Calculated properties

MgNi2O4 in #2 was studied in r2SCAN+U shifted to the HSE06 gap, where its refractive index in the long-wavelength limit equals 2.27, its ion-clamped dielectric constant equals 5.16, its n(589 nm) equals 2.75, its optical anisotropy Δn in the long-wavelength limit equals 0.437, its birefringence Δn at 589 nm equals 1.068 and its direct-transition absorption onset at α = 1 × 10⁴ cm⁻¹ equals 2.09 eV. Within r2SCAN+rVV10 shifted to the HSE06 gap, Rb2MgCdBi2 in #115 is found to have a refractive index in the long-wavelength limit of 3.29, an ion-clamped dielectric constant of 10.9, a n(589 nm) of 3.95, an optical anisotropy Δn in the long-wavelength limit of 0.396, a birefringence Δn at 589 nm of 0.418 and a direct-transition absorption onset at α = 1 × 10⁴ cm⁻¹ of 0.51 eV. TlGeCl3 in #11 was studied in r2SCAN+rVV10 shifted to the HSE06 gap, where its refractive index in the long-wavelength limit equals 2.05, its ion-clamped dielectric constant equals 4.21, its n(589 nm) equals 2.13, its optical anisotropy Δn in the long-wavelength limit equals 0.052, its birefringence Δn at 589 nm equals 0.070 and its constringence equals 19. LiAgBa2Br6 in #14 was studied in r2SCAN+rVV10 shifted to the HSE06 gap, where its refractive index in the long-wavelength limit equals 1.90, its ion-clamped dielectric constant equals 3.60, its n(589 nm) equals 1.94, its optical anisotropy Δn in the long-wavelength limit equals 0.023, its birefringence Δn at 589 nm equals 0.025 and its constringence equals 32. Within r2SCAN shifted to the HSE06 gap, RbK2LiPb4 in Cmcm is found to have a refractive index in the long-wavelength limit of 3.99, an ion-clamped dielectric constant of 16.0, a n(589 nm) of 4.04, an optical anisotropy Δn in the long-wavelength limit of 0.966, a birefringence Δn at 589 nm of 1.292 and a direct-transition absorption onset at α = 1 × 10⁴ cm⁻¹ of 0.73 eV. Within r2SCAN shifted to the HSE06 gap, Li4Dy3BiS8 in #166 is found to have a refractive index in the long-wavelength limit of 2.47, an ion-clamped dielectric constant of 6.10, a n(589 nm) of 2.62, an optical anisotropy Δn in the long-wavelength limit of 0.112, a birefringence Δn at 589 nm of 0.140 and a constringence of 13. ZrTe5 (zirconium pentatelluride) in #8 was studied in r2SCAN shifted to the HSE06 gap with spin–orbit coupling, where its refractive index in the long-wavelength limit equals 4.90, its ion-clamped dielectric constant equals 24.0, its n(589 nm) equals 3.63, its optical anisotropy Δn in the long-wavelength limit equals 2.506, its birefringence Δn at 589 nm equals 0.388 and its direct-transition absorption onset at α = 1 × 10⁴ cm⁻¹ equals 0.62 eV. HfZr2Au4Sn4 in #121 was studied in r2SCAN shifted to the HSE06 gap, where its refractive index in the long-wavelength limit equals 4.38, its ion-clamped dielectric constant equals 19.1, its n(589 nm) equals 5.01, its optical anisotropy Δn in the long-wavelength limit equals 0.006, its birefringence Δn at 589 nm equals 0.951 and its direct-transition absorption onset at α = 1 × 10⁴ cm⁻¹ equals 1.18 eV. Within r2SCAN shifted to the HSE06 gap, GdTbZn2As2O2 in P4mm is found to have a refractive index in the long-wavelength limit of 3.02, an ion-clamped dielectric constant of 9.10, a n(589 nm) of 3.40, an optical anisotropy Δn in the long-wavelength limit of 0.171, a birefringence Δn at 589 nm of 0.328 and a direct-transition absorption onset at α = 1 × 10⁴ cm⁻¹ of 2.35 eV. Na2Cd3Br8 in #12 was studied in r2SCAN+rVV10 shifted to the HSE06 gap, where its refractive index in the long-wavelength limit equals 1.89, its ion-clamped dielectric constant equals 3.57, its n(589 nm) equals 1.94, its optical anisotropy Δn in the long-wavelength limit equals 0.017, its birefringence Δn at 589 nm equals 0.019 and its constringence equals 26. C18F16 in #2 was studied in r2SCAN+rVV10 shifted to the HSE06 gap, where its refractive index in the long-wavelength limit equals 1.70, its ion-clamped dielectric constant equals 2.88, its n(589 nm) equals 1.75, its optical anisotropy Δn in the long-wavelength limit equals 0.305, its birefringence Δn at 589 nm equals 0.355 and its constringence equals 18. Pb8O5(PO4)2 in C2/m was studied in r2SCAN+rVV10 shifted to the HSE06 gap, where its refractive index in the long-wavelength limit equals 2.22, its ion-clamped dielectric constant equals 4.94, its n(589 nm) equals 2.32, its optical anisotropy Δn in the long-wavelength limit equals 0.035, its birefringence Δn at 589 nm equals 0.044 and its constringence equals 16. Within r2SCAN+U+rVV10 shifted to the HSE06 gap, TlSrCrCl6 in #163 is found to have a refractive index in the long-wavelength limit of 1.84, an ion-clamped dielectric constant of 3.39, a n(589 nm) of 1.90, an optical anisotropy Δn in the long-wavelength limit of 0.017, a birefringence Δn at 589 nm of 0.015 and a constringence of 17. K2InI3 in #71 was studied in r2SCAN+rVV10 shifted to the HSE06 gap, where its refractive index in the long-wavelength limit equals 2.00, its ion-clamped dielectric constant equals 4.02, its n(589 nm) equals 2.13, its optical anisotropy Δn in the long-wavelength limit equals 0.092, its birefringence Δn at 589 nm equals 0.173 and its constringence equals 9.6. Within r2SCAN shifted to the HSE06 gap, RbTl(SeO4)2 in #148 is found to have a refractive index in the long-wavelength limit of 1.77, an ion-clamped dielectric constant of 3.14, a n(589 nm) of 1.81, an optical anisotropy Δn in the long-wavelength limit of 0.019, a birefringence Δn at 589 nm of 0.024 and a constringence of 29. KAuSe2 in #127 was studied in r2SCAN+rVV10 shifted to the HSE06 gap, where its refractive index in the long-wavelength limit equals 2.79, its ion-clamped dielectric constant equals 7.81, its n(589 nm) equals 3.59, its optical anisotropy Δn in the long-wavelength limit equals 0.776, its birefringence Δn at 589 nm equals 1.422 and its direct-transition absorption onset at α = 1 × 10⁴ cm⁻¹ equals 2.11 eV. Within r2SCAN+U shifted to the HSE06 gap, BaMn3(PO4)3 in #74 is found to have a refractive index in the long-wavelength limit of 1.89, an ion-clamped dielectric constant of 3.58, a n(589 nm) of 1.54, an optical anisotropy Δn in the long-wavelength limit of 0.256, a birefringence Δn at 589 nm of 0.385 and a direct-transition absorption onset at α = 1 × 10⁴ cm⁻¹ of 1.39 eV. Within r2SCAN shifted to the HSE06 gap, CaSc2S4 in #227 is found to have a refractive index in the long-wavelength limit of 2.30, an ion-clamped dielectric constant of 5.31, a n(589 nm) of 2.44, a constringence of 12, a direct-transition absorption onset at α = 1 × 10⁴ cm⁻¹ of 3.24 eV and a calculated offset of the absorption onset above the band gap of 0.18 eV. Within r2SCAN shifted to the HSE06 gap, Nb3O2Cl5 in #58 is found to have a refractive index in the long-wavelength limit of 2.45, an ion-clamped dielectric constant of 6.00, a n(589 nm) of 2.67, an optical anisotropy Δn in the long-wavelength limit of 0.358, a birefringence Δn at 589 nm of 0.316 and a direct-transition absorption onset at α = 1 × 10⁴ cm⁻¹ of 1.85 eV. Within r2SCAN shifted to the HSE06 gap, PbTaNbO6 in #163 is found to have a refractive index in the long-wavelength limit of 2.18, an ion-clamped dielectric constant of 4.77, a n(589 nm) of 2.26, an optical anisotropy Δn in the long-wavelength limit of 0.055, a birefringence Δn at 589 nm of 0.053 and a constringence of 23. Within r2SCAN shifted to the HSE06 gap, CsTlTiO3 in #63 is found to have a refractive index in the long-wavelength limit of 2.00, an ion-clamped dielectric constant of 4.01, a n(589 nm) of 2.06, an optical anisotropy Δn in the long-wavelength limit of 0.034, a birefringence Δn at 589 nm of 0.036 and a constringence of 24. KLi2Sc3S6 in #12 was studied in r2SCAN shifted to the HSE06 gap, where its refractive index in the long-wavelength limit equals 2.35, its ion-clamped dielectric constant equals 5.51, its n(589 nm) equals 2.49, its optical anisotropy Δn in the long-wavelength limit equals 0.153, its birefringence Δn at 589 nm equals 0.209 and its constringence equals 12. La2MgMoO6 in #14 was studied in r2SCAN+U shifted to the HSE06 gap, where its refractive index in the long-wavelength limit equals 2.19, its ion-clamped dielectric constant equals 4.81, its n(589 nm) equals 2.25, its optical anisotropy Δn in the long-wavelength limit equals 0.034, its birefringence Δn at 589 nm equals 0.100 and its direct-transition absorption onset at α = 1 × 10⁴ cm⁻¹ equals 1.97 eV. U3O8 in Ama2 was studied in r2SCAN+U shifted to the HSE06 gap, where its refractive index in the long-wavelength limit equals 2.21, its ion-clamped dielectric constant equals 4.89, its n(589 nm) equals 2.30, its optical anisotropy Δn in the long-wavelength limit equals 0.080, its birefringence Δn at 589 nm equals 0.092 and its constringence equals 16.